Calculated properties

K₇TaAs₄ [Pmn2₁] by at 0 K, r²SCAN+rVV10 => maximum clamped Pockels coefficient r^S 5.07 pm/V, maximum clamped electro-optic figure of merit n³r 59.6 pm/V, maximum clamped n³r/ε (ε along the applied field) 5.74 pm/V
LuNiBC [P4/nmm] by r²SCAN, from the Fermi surface => mean free-carrier plasma frequency ωpl 3.42 eV
Li₄(BH₄)(NH₂)₃ [I2₁3] by hybrid DFT (HSE06) => calculated Eg (direct) 5.30 eV
SrI2 [Pnnm], temperature: 300 by Boltzmann equation in PET-MAD, on a structure that the potential relaxed and DFT didn't => fractional contribution of the wave-like channel to κph at T = 300 K from the BTE using a machine-learning potential (MLP) 16 %, relative contribution of four-phonon processes to the scattering of heat-carrying modes at 300 K, from the Boltzmann transport equation with a machine-learned potential 28 %, MLIP-BTE mean free path Λ50 at 50% thermal conductivity accumulation at 300 K 3.2 nm
NaHgAs [P4/nmm] by DFT (r2SCAN) => atomic volume 24 A^3/atom
ordered GaI₀.₅Br₀.₅ [P1̄] by r²SCAN+D4 => calculated offset of the lowest direct gap above the band gap Eg in a free-standing single layer 0.00 eV, single-layer E_vac − E_VBM (E_vac − EF for a metal) 4.84 eV, work function difference ΔΦ between the two faces of a free-standing layer 0.00 eV, calculated band gap increase from bulk to freestanding monolayer 0.26 eV, areal magnetization of an isolated monolayer 0 μB per nm²
Sc₂CN [R3̄m] by DFT (r2SCAN) (remark: the magnetic order is undecided) => magnetic moment 0.1 μB per atom
LiNbO3-type zinc metastannate by HSE06 with spin-orbit coupling where it matters, averaged at 300 K => avg. mh* at the HSE06 level 3.44 m_0